Within DFT (r2SCAN), InCr3Ga2O9 (Cmcm) is found to have a magnetic moment of 0.6 μB/atom. Within DFT (PBEsol), B2 ErZn (Pm-3m) (remark: not the ground state) is found to have an average volume per atom of 22 Å³ per atom. Ge3Si8C (Cm) ([100] axis strained uniaxially by -3%) was studied in GFN1-xTB (tight binding), where its average volume per atom equals 21 Å³ per atom. TaMoN2 (P-3m1) ((10-10) plane strained biaxially by -0.8%) was studied in BLYP, where its calculated E_gap equals 0.0 eV. Within DFT (PBE), NiCoSi2 (P21) is found to have a ρ of 6.487 g/cm3, a mean NN distance of 2.338 Å, a length of lattice vector a of 4.459 Å, a unit cell dimension b of 4.466 Å, a length of lattice vector c of 4.469 Å and a conventional unit-cell parameter β of 90.30 °. Ge4SSeTe2 (Pm) was studied in hybrid DFT (HSE06), where its calculated E_gap equals 0.9 eV. Within DFT (PBEsol), β-trigermanium tetranitride (P63/m) ((0001) plane strained biaxially by -3%) is found to have a calculated E_gap of 2.3 eV. Within r2SCAN+rVV10, WReS3Se (P3m1) is found to have a N(E) within ~0.2 eV of E_F of 0.356 states/eV per atom, an electron spin polarization in an energy window around E_F of 60.53 % and a largest on-site spin moment of 0.684 μB. Within vdW-DF-cx, Mg2Cd3Hg3Se8 (P222) is found to have a calculated E_gap of 0.5 eV. Within DFT (PBEsol), ordered W0.5Mo0.5S1.5Se0.5 (P3m1) ((0001) plane strained biaxially by +2.4%) is found to have a calculated E_g (direct) of 1.236 eV. Within PET-MAD-S 1.6+D3(BJ) (machine-learned potential), Ca2CdSnCl8 (P4mm) is found to have an enthalpy of formation of -1.8 eV atom⁻¹. Within SevenNet-l3i5+D3(BJ) (machine-learned potential), Al2SbPO8 (P222) is found to have an average volume per atom of 15 Å³ per atom.